DFT results

HfTa2Co2CuInSn2 (space group P3m1), (10-11) surface, nonmagnetic calculation
functional: r2SCAN meta-GGA
remark: may be polar
surface energy γ: 2.0 J/m2

MgHfN2 (space group I41/amd)
functional: r2SCAN meta-GGA
hydrogenic donor ionization energy ED: 2.9 meV
donor Bohr radius: 56.4 Å
effective static dielectric constant seen by a point charge: 42.8

NaCa12Sn4SbTe18 (space group Cm), (010) surface
functional: r2SCAN meta-GGA
surface energy γ: 0.3 J/m2

Rb3Rh2I9 (space group R-3c)
functional: vdW-DF-cx
net spin moment: 0.0 μB/atom

La2Pd6Cu (space group Fm-3m)
functional: r2SCAN meta-GGA
calculated density: 9.68 g/cm3
energy above the convex hull of competing phases: 54 meV/atom
cohesive energy (E_coh): 4.73 eV per atom
DOS at EF: 0.16 per eV per atom

Ca7Nb2O12 (space group P2/c)
functional: r2SCAN meta-GGA
formation energy from the elements: -3.2 eV per atom

K3Zr8O8N4 (space group P-3m1)
functional: r2SCAN meta-GGA
bulk modulus B0: 124 GPa

CsBaRu2Ir2As4 (space group P-4m2)
functional: r2SCAN meta-GGA
bulk modulus B0: 67 GPa

MgZrN2 (space group R-3m), (10-14) surface
functional: r2SCAN meta-GGA
VBM depth below vacuum: 4.2 eV

SrCuScS3 (space group Cmcm)
functional: HSE06 hybrid DFT
mean atomic volume: 20 Å³/atom

Ca3Ga3Ge2TaO14 (space group P321), interstitial H
functional: the study of a defect (r²SCAN, against HSE06's band edges)
defect formation energy E_f (EF at midgap, most favorable chemical potentials): 0.03 eV

Li2Mg30Zn8O39 (space group P4/mmm)
functional: r2SCAN meta-GGA
mean atomic volume: 9 Å³/atom

ScMgGeAs (space group Cmcm)
functional: r2SCAN meta-GGA
net spin moment: 0.0 μB/atom

Pr3AlN (space group Pm-3m), neutral vacant N site, N-rich regime
functional: r²SCAN+rVV10
E_form: 4.0 eV

Ca2BiRu2O7 (space group Cmc2_1), (310) surface
functional: r²SCAN+rVV10
workfunction: 3.6 eV

Li7BaBi (space group P3m1)
functional: DFT (PBEsol)
theoretical Eg: 0.0 eV

Ba4PdPt3Si4 (space group R3)
functional: r2SCAN meta-GGA
formation energy from the elements: -1.0 eV per atom

GdZn3N16H32SeCl7 (space group Pm)
functional: r²SCAN+rVV10
calculated density: 2.63 g/cm3
energy above the convex hull of competing phases: 155 meV/atom
cohesive energy (E_coh): 3.39 eV per atom

TlCaB5O10 (space group P2_1/c)
functional: r2SCAN meta-GGA
bulk modulus B0: 128 GPa

hcp Co, (10-10) surface
functional: r2SCAN meta-GGA
surface energy γ: 2.4 J/m2
observed: Co (β (HCP), P63/mmc): mean surface energy = 2.1 J/m²

HfTi2Hg4 (space group I4mm)
functional: r2SCAN meta-GGA
calculated density: 13.00 g/cm3
energy above the convex hull of competing phases: 35 meV/atom
cohesive energy (E_coh): 2.58 eV per atom
DOS at EF: 0.61 per eV per atom

Cs2CuVSe4 (space group Fddd)
functional: r²SCAN+rVV10
mean atomic volume: 32 Å³/atom

Mg3HfSn4I18 (space group P3), Sn-site In
functional: r²SCAN+rVV10, against HSE06's band edges
remark: relaxed again to a c axis 9% shorter than its try's
deepest defect energy level (above the VBM or below the CBM, whichever is closer): 1.20 eV
acceptor transition level relative to the valence band maximum: 1.22 eV

MgHfAs2 (space group R-3m), (10-14) surface
functional: r2SCAN meta-GGA
surface energy γ: 0.6 J/m2

Ni2Cu (space group Pmmn)
functional: r2SCAN meta-GGA
bulk modulus B0: 197 GPa

ordered Hg0.25Cd0.75 (space group P6_3/mmc)
functional: r²SCAN+rVV10
calculated density: 10.33 g/cm3
energy above the convex hull of competing phases: 4 meV/atom
cohesive energy (E_coh): 1.19 eV per atom
DOS at EF: 0.28 per eV per atom

BeAlVO4 (space group Pnma)
functional: r2SCAN meta-GGA
calculated density: 4.13 g/cm3
energy above the convex hull of competing phases: 44 meV/atom
cohesive energy (E_coh): 6.29 eV per atom

MgGaGeN3 (space group Cm)
functional: HSE06 hybrid DFT
theoretical Eg: 3.2 eV

Ca8Mn15BeP16 (space group P1)
functional: r2SCAN meta-GGA
G-modulus: 47 GPa
Young's modulus: 114 GPa

Zr5Ta4C5N4 (space group P-3m1), nonmagnetic calculation
functional: r2SCAN meta-GGA
mean atomic volume: 12 Å³/atom

Bi2NiO6 (space group P4_2/mnm)
functional: HSE06 hybrid DFT
mean atomic volume: 12 Å³/atom

Ti2W4CdBi2 (space group I4/mmm)
functional: r2SCAN meta-GGA
calculated density: 12.30 g/cm3
cohesive energy (E_coh): 5.22 eV per atom
DOS at EF: 0.527 per eV per atom